Computed values

Li6S2Se in I4/mmm, (101) surface, 11.9 Å film by vdW-DF (remark: doubtful: it includes the strain energy of another functional's geometry) → surface formation energy 0.57 J/m^2